Calculated properties

Formula & Symmetry & Method & Result \\
\hline
Ta₃Mo₂Pd & P4/mmm, #123 & DFT-r2SCAN & B_0 228 GPa \\
Y8Pt3PTe4 & R-3m & r²SCAN+rVV10 & density of electronic states at ε_F 0.73 per eV per atom \\
Y₂ScSbO₇ & Imma, #74 & r²SCAN shifted to the HSE06 gap & n_∞ 1.94; electronic part of the relative permittivity (ε_el) 3.77; index of refraction n for 589 nm light 1.97; Δn (long-wavelength limit) 0.016; double refraction for 589 nm light 0.018; V-number 44 \\
K₂TiHF₇ & P2₁/m, #11 & r²SCAN + SOC & spin splitting of the valence band 0.00 meV; valence-band spin-splitting coefficient α 0.00 eV Å; spin splitting of the conduction band 0.00 meV; spin-splitting coefficient α for conduction electrons 0.00 eV Å \\